Computed values

ScAuSi (F-43m, cubic); the relaxation of a second structure type (r2SCAN); calculated change of the functional's gap to the ZrBeSi-type form -0.48 eV; change of volume to the ZrBeSi-type form -6.1 %
BaVC (P4/nmm, tetragonal); r2SCAN meta-GGA; density 4.88 g/cm³; energy above competing phases 248 meV/atom; cohesive energy 4.94 eV/atom; states at Fermi level 0.44 per eV per atom
Ga2RuO6 (Pna2_1, orthorhombic); r2SCAN meta-GGA; formation energy -1.5 eV per atom
KNdP4O12 (P2_1, monoclinic), (100) face; r2SCAN meta-GGA; surface energy 1.0 J/m²
K3SmSb2 (P-3m1, trigonal), spin polarization neglected; r2SCAN+rVV10; density 4.26 g/cm³
YBO3 (Pnma); r2SCAN meta-GGA; formation energy -3.3 eV per atom
TaNb5WBi (Pmm2, orthorhombic), (120) face; r2SCAN meta-GGA; surface energy 2.2 J/m²
FeCo8Ir3B4 (Pm, monoclinic); r2SCAN meta-GGA; density 11.76 g/cm³; energy above competing phases 31 meV/atom; states at Fermi level 0.73 per eV per atom
MgAu3Al5 (Imm2, orthorhombic); DFT (PBEsol); volume 19 Å³ per atom
BiCrBPTe6 (Pca2_1, orthorhombic); r2SCAN+rVV10; net magnetic moment 0.0 μB per atom
Ca3Y2Sb4 (Cc); r2SCAN meta-GGA; net magnetic moment 0.0 μB per atom
BaMn2SbP (I4mm, tetragonal), (110) face; r2SCAN meta-GGA; surface energy 0.9 J/m²
Nb4Mn5Ge3 (C2/m, monoclinic), double counting: fixed, bands: pbesol, kelvin: 600; PBEsol+DMFT at 600 K with a fixed double counting; magnetic ions' share of the states at the poorer edge of the gap by DMFT, taken as 0 if there is no gap or a wide band sets it 0.00 %
Ti2GeO5 (P2_1/c, monoclinic); r2SCAN+U; volume 12 Å³ per atom
KBaNb2O6 (Fm-3m, cubic), (110) face; r2SCAN meta-GGA; surface energy 1.4 J/m²
In2SiO3 (P1, triclinic); r2SCAN meta-GGA; net magnetic moment 0.0 μB per atom